At the PET-OMAD-S (machine-learned potential) level, Ba3BPO7 (P63mc) shows a cell volume per atom of 16.0 Å³/atom.
At the LDA level, tetragonal SnPbO$_{2}$ (P4mm) shows a cell volume per atom of 17.6 Å³/atom.
At the GGA-PBE level, rhombohedral ZrMnO$_{3}$ (R3c) shows a cell volume per atom of 12.3 Å³/atom.
According to PET-OMAD-S (machine-learned potential), orthorhombic Zn$_{3}$Ag$_{3}$Ge$_{2}$ (Pmm2) has a cell volume per atom of 16.1 Å³/atom.
According to GGA-PBEsol, monoclinic NbZrSi$_{4}$ (C2/m) has a cell volume per atom of 15.5 Å³/atom.
According to GGA-PBEsol, trigonal Hg$_{2}$SeTe (P3m1) (uniaxial strain ∥ [11$\bar{2}$0]: +2%) has a cell volume per atom of 31.8 Å³/atom.
At the MACE-MPA-0 (machine-learned potential) level, Pb3Ti2SnO9 (P4/mmm) shows a cell volume per atom of 13.0 Å³/atom.
At the GGA-PBEsol level, hexagonal VTa$_{2}$N$_{3}$ (P$\bar{6}$) ((0001) plane strained biaxially by -1.5%) shows a cell volume per atom of 10.3 Å³/atom.